K2HfRuO6 in Fm-3m | DFT (LDA) | N(E) within ~0.2 eV of E$_F$: 0.498 states/eV per atom | maximum site-projected spin moment: 0.000 μB
CeIr in P63/mmc | hybrid DFT (HSE06) | calculated VBM–CBM gap: 0.0 eV
omega-phase niobium, uniaxial [1$\bar{1}$00] strain of +3%, laterally clamped | HSEsol | N(E) within ~0.2 eV of E$_F$: 0.843 states/eV per atom | average Fermi velocity: 5.461 10⁵ m/s | E$_{strained}$ − E$_{unstrained}$: 13.61 meV atom⁻¹ | σ (uniaxial, tension positive): 7.987 GPa
Hf$_2$VPt in P4/mmm, No. 123 | DFT (r2SCAN) | a-axis length: 3.290 angstrom | c: 6.534 angstrom | theoretical density: 14.16 g/cc | mean NN distance: 2.834 angstrom
YHf2 in R-3m | MACE-MPA-0 (machine-learned potential) | shear modulus (VRH average): 39.88 GPa | Hill Young's modulus E$_H$: 102.9 GPa | stiffness matrix element C11: 136.9 GPa | stiffness matrix element C12: 60.52 GPa | stiffness matrix element C13: 51.17 GPa | stiffness matrix element C33: 136.2 GPa
Ba2PdH4 in I4/mmm | DFT (LDA) | atomic volume: 16 A^3/atom
Hf3TiCN3 in Amm2 | PBEsol+DMFT | calculated VBM–CBM gap: 0.0 eV
Ti$_4$NiPd in Cmmm, No. 65 | LAK (remark: doubtful: it includes the strain energy of another functional's geometry) | ΔE$_f$: -0.3 eV/atom
GeSb$_4$Se$_7$ in P$\bar{3}$m1, No. 164, [1$\bar{1}$00], [0001] shear strain component = +3% | hybrid DFT (HSE06) | calculated VBM–CBM gap: 0.4 eV
KAgSe in P6$_3$/mmc, No. 194 | DFT (r2SCAN) | minimum optical phonon frequency ω$_{min}$ at the Γ point (imaginary modes negative): 45.49 cm-1
Sc3In3Al2N8 in P2/m, -3% uniaxial strain along [010] | DFT (r2SCAN) | minimum optical phonon frequency ω$_{min}$ at the Γ point (imaginary modes negative): -26.57 cm-1 | direction-averaged optical dielectric constant: 7.492 | mean long-wavelength refractive index: 2.737
V$_5$Ru in Cmmm, No. 65 | hybrid DFT (HSE06) | N(E) within ~0.2 eV of E$_F$: 0.669 states/eV per atom
ditantalum silicide in I4/mcm, No. 140, -1.2% [100] uniaxial strain | DFT (r2SCAN) | c: 5.061 angstrom | theoretical density: 13.54 g/cc | mean NN distance: 2.593 angstrom | minimum first-shell coordination distance d$_{min}$ of Si: 2.531 angstrom | maximum first-shell bond length around silicon: 2.627 angstrom | mean transverse strain ε$_{trans}$: 0.399 %; vs expt.: unstrained Ta2Si (Al2Cu type, tetragonal, I4/mcm): a = 6.157, c = 5.039 Å; unstrained Ta2Si (C16, I4/mcm): density = 13.5 g/cm³
Ti2Se in P63/mmc, -3.6% biaxial strain in the (0001) plane | DFT (r2SCAN) (remark: without LO-TO splitting) | highest phonon wavenumber at q = 0 (without LO–TO splitting): 341 cm-1
Ru2Si in Fm-3m, at 4 GPa | optB88-vdW (remark: without LO-TO splitting) | highest phonon wavenumber at q = 0 (without LO–TO splitting): 391 cm-1
LaRhTe in F$\bar{4}$3m, No. 216 | RPA@r2SCAN | ΔE$_f$: -1.2 eV/atom